Computed values

- Mg<sub>3</sub>CdSe<sub>4</sub> (P-43m), (110) slab: r²SCAN+rVV10 γ<sub>surf</sub> 0.6 J/m²
- CaZn<sub>2</sub>N<sub>2</sub> (P-3m1), (10-11) slab: r2SCAN meta-GGA γ<sub>surf</sub> 0.9 J/m²
- Sr14Nb6O29 (P1), (100) surface: r²SCAN+rVV10 γ<sub>surf</sub> 1.1 J/m²
- Y3SiTe2 (Immm), (103) surface: r²SCAN+rVV10 γ<sub>surf</sub> 0.8 J/m²
- CsPaO<sub>3</sub> (Pm-3m), (100) slab: r2SCAN meta-GGA γ<sub>surf</sub> 0.7 J/m²
- Cu2MgSnTe4 (I-42m), (112) surface: r2SCAN meta-GGA (remark: may be polar) γ<sub>surf</sub> 0.4 J/m²
- LaGa<sub>2</sub>H<sub>2</sub> (P-3m1), (01-12) slab: r2SCAN meta-GGA γ<sub>surf</sub> 0.8 J/m²
- Hf3ZrN (Pm), (20-1) surface: r2SCAN meta-GGA γ<sub>surf</sub> 2.2 J/m²
- KInSe<sub>2</sub> (I-42d), (312) slab: r²SCAN+rVV10 γ<sub>surf</sub> 0.5 J/m²
- Na<sub>4</sub>SnO<sub>3</sub> (Cc), (15-1) slab: r2SCAN meta-GGA γ<sub>surf</sub> 0.6 J/m²
- Sc<sub>2</sub>SbS (Pnma), (210) slab: r²SCAN+rVV10 γ<sub>surf</sub> 1.1 J/m²
- Zr<sub>2</sub>NiAl<sub>3</sub> (R-3m), (11-20) slab: r2SCAN meta-GGA γ<sub>surf</sub> 2.0 J/m²
- PrFe4B4 (P42/n), (120) surface: r2SCAN meta-GGA γ<sub>surf</sub> 2.1 J/m²
- Hf2Zn3 (I4/mmm), (001) surface: r2SCAN meta-GGA γ<sub>surf</sub> 1.2 J/m²
- Hf<sub>2</sub>TcIr (Fm-3m), (331) slab: r2SCAN meta-GGA γ<sub>surf</sub> 2.8 J/m²
- Fe<sub>5</sub>Co (Cmmm), (151) slab: r2SCAN meta-GGA γ<sub>surf</sub> 2.8 J/m²
- Y<sub>4</sub>C<sub>2</sub>F (Imma), (101) slab: r2SCAN meta-GGA γ<sub>surf</sub> 1.2 J/m²
- Lu<sub>3</sub>Al (P6<sub>3</sub>/mmc), (30-31) slab: r2SCAN meta-GGA γ<sub>surf</sub> 1.2 J/m²
- (NO2)PtF6 (Cmmm), (111) surface: r²SCAN+rVV10 γ<sub>surf</sub> 0.2 J/m²
- LuMoO<sub>4</sub> (P-1), (-111) slab: r2SCAN meta-GGA γ<sub>surf</sub> 0.7 J/m²
- kesterite Cu<sub>2</sub>ZnSiTe<sub>4</sub>, (100) slab: r²SCAN+rVV10 γ<sub>surf</sub> 0.7 J/m²
- Mo3Al8 (C2/m), (31-2) surface: r2SCAN meta-GGA γ<sub>surf</sub> 1.9 J/m²
- Tl<sub>2</sub>B<sub>12</sub>H<sub>12</sub> (Fm-3), (331) slab: r²SCAN+rVV10 γ<sub>surf</sub> 0.2 J/m²
- ThTiO4 (I41/a), (110) surface: r2SCAN meta-GGA γ<sub>surf</sub> 1.3 J/m²